First-principles data

amorphous oxide with a metal composition of In:Ga:Zn = 1:1:2, O atom (neighbours Zn at 1.94 Å (which has 4 O), In at 2.13 Å (5 O), In at 2.27 Å (4 O), In at 2.38 Å (5 O); 3.78 Å from the defect) at an O vacancy (charge 0; the missing O was bonded to 2 In and 1 Ga; nearest metals In at 2.0 Å, In at 2.4 Å, Ga at 2.6 Å, Zn at 3.1 Å and In at 3.8 Å)
functional: HSE06 on r2SCAN geometries
remark: such values missed their lab check; a learned potential made the glass
¹⁷O NMR quadrupolar coupling parameter C_Q: 2.27 MHz
asymmetry ηQ of the quadrupole coupling tensor: 0.54

gaseous Al(NEt2), name: (diethylamido)aluminium
functional: binary-encounter-Bethe (BEB) theory on Hartree-Fock orbitals with an ωB97M-V threshold
remark: not checked against measurements
total ionization cross section at an incident electron energy of 8 eV: 0.0377 Å²
total ionization cross section at an incident electron energy of 10 eV: 0.913 Å²
total ionization cross section at an incident electron energy of 12 eV: 1.89 Å²
total ionization cross section at an incident electron energy of 15 eV: 3.50 Å²
total ionization cross section at an incident electron energy of 20 eV: 6.99 Å²
total ionization cross section at an incident electron energy of 30 eV: 11.9 Å²

gaseous CH3CClCH3
functional: ωB97M-V//ωB97X-D3(BJ)
remark: not checked against measurements
EA_adiab: 0.53 eV

amorphous oxide with a metal composition of In:Ga:Zn = 3:1:2, O vacancy (charge +1; the missing O was bonded to 1 In and 2 Zn; nearest metals In at 2.0 Å, Zn at 2.1 Å, Zn at 2.2 Å, In at 3.3 Å and Ga at 3.5 Å)
functional: DFT (r2SCAN)
remark: not checked against measurements; a learned potential made the glass; this form is never the stable one in HSE06
overall ESR hyperfine broadening from In, Ga and H nuclei (standard deviation σ): 282.2 mT
root-mean-square width of the entire electron spin resonance spectrum arising from indium, gallium and hydrogen hyperfine interactions (neglecting the nucleus that broadens it most): 8.7 mT
spin delocalization (participation ratio, fraction of the ~170-atom cell): 0.054

hexagonal GaN (gallium nitride) in P6₃mc, WZ, [0001] tension, other σij = 0
functional: DFT (r2SCAN)
stiffness of the softest long-wavelength acoustic mode at a tensile strain of 12.5%: 58.0 GPa

near-interface N vacancy in Si₄O₅N₂/Si(001), 3.7 Å from interface 2 in a-Si₄O₅N₂, coordinated by 3 Si
functional: hybrid DFT (HSE06)
remark: one site in one model; one charge is only metastable; the defect moves or rebonds away from this site; this method missed its lab check; includes rebonding
ΔQ = (Σ mi ΔR_i²)^½ between charge states +1 and 0: 10.7 amu^½ Å

a Si dangling bond (backed by three N) near the interface of Si3N4 on the polar faces of GaN, 5.1 Å into the amorphous Si3N4 from interface 2, the N face, (000-1), of GaN against Si3N4, total charge 0, reaction: Si-H + H′2 → Si-H′ + HH′
functional: r2SCAN+rVV10
remark: one path at one site in one model; a route with other bond changes is lower; not checked against measurements
forward activation energy: 2.65 eV
reverse barrier: 2.65 eV

Cl on the Ru sublattice at the Σ7 (321)[1̄11] symmetric tilt GB of CsCl-ordered RuAl, solute coverage of one atom per 1.00 nm²
functional: DFT (r2SCAN)
remark: not checked against measurements; the host has moments that may be an artifact
Rice-Wang change in cleavage work per impurity atom (negative when embrittling), impurity at its minimum-energy site on either cleaved surface: -3.76 eV
ΔW_sep per unit area with the solute on its preferred fracture surface, at the most stable site: -0.60 J/m²
surface segregation energy from a substitutional site in bulk RuAl, solute at its most stable site on either fracture surface (negative if bound): -5.40 eV

InAs (indium arsenide), Se_As defect, in the q = +1 charge state
functional: DFT (PBEsol)
remark: the host's gap nearly or wholly closes in this functional
onsite force constant Φii of the selenium atom along any direction: 5.9 eV/Å²

hexagonal Ru (ruthenium) in P6₃/mmc
functional: DFT (r2SCAN)
remark: not checked against measurements
bulk ballistic G/A along [112̄0] (T = 300 K): 1.46 ×10¹⁵ S/m²

AlN (aluminum nitride), C_N-V_N complex, charge +2, atom: N with 5 Al at 1.93 to 2.20 Å, 4.8 Å from the defect
functional: DFT (r2SCAN)
net Bader charge on N in the ground state: -2.43 e
N Bader charge variation ΔQ with respect to the perfect lattice: -0.03 e

beta-silicon nitride, P_N defect, N(6h) site, q = 0, P relaxed off-center
functional: DFT (PBEsol)
remark: its small supercell probably lowers the symmetry
P self-force constant along the softest principal axis: 8.7 eV/Å²
middle eigenvalue of the on-site force-constant matrix of P: 23.5 eV/Å²
on-site spring constant k_max of phosphorus in the direction of greatest stiffness: 33.4 eV/Å²

monoclinic HfO2 in P21/c, Rh on Hf's site, net spin 0 μB at charge -1 and 1 μB at charge -2
functional: HISS
remark: the carrier changes its orbital on the way; from an extrapolated curve; such barriers missed their lab check, and real ones can be far lower
ΔEb for electron capture, q = -1 (classical, from potential energy curves along the configuration coordinate): 0.03 eV

HfN in Fm-3m, Ru migration by the vacancy mechanism, on Hf's site, paired with a vacancy of Hf
functional: DFT (r2SCAN)
Bader charge of Ru in the lowest-energy configuration: -0.05 e
local magnetic moment on Ru in the most stable configuration: 0.0 μB
relaxation volume in the lowest-energy state: 1.0 Å3
d_min(Ru-N) in the lowest-energy configuration: 2.00 Å
d_min(Ru-Hf) in the lowest-energy configuration: 2.56 Å

Si dangling bond bonded to two O atoms and one Si atom near the interface between SiO₂ and Si(001) in model 2, 0.9 Å into the amorphous SiO2 from interface 1, total charge 0, reaction: Si-H + HF → Si-F + H2
functional: RPBE
remark: one path at one site in one model; not checked against measurements
reverse barrier: 2.64 eV

gaseous Si3H8, name: trisilane
functional: ωB97M-V//ωB97X-D3(BJ)
remark: the ion is at best metastable
Si-centred 3p character of the orbital holding the additional electron in the structurally relaxed anion: 56 %
Si-centred 3s character of the orbital holding the additional electron in the structurally relaxed anion: 24 %
H-centred 1s character of the orbital holding the additional electron in the structurally relaxed anion: 14 %
excess-electron MO fraction outside the free atoms' occupied AO shells (optimized anion): 6 %
root-mean-square (RMS) radius of the orbital occupied by the extra electron in the geometry-optimized anion: 2.8 Å